Computed values

According to r²SCAN, ordered FeSn₀.₅Si₀.₅ (No. 187) has a net magnetic moment μ of 0.94 μB/atom.
According to GLLB-SC, AlBiO₃ (No. 160) (biaxial ε∥ = +1.5%, (0001) plane) has an electron effective mass m* of 0.37 m0.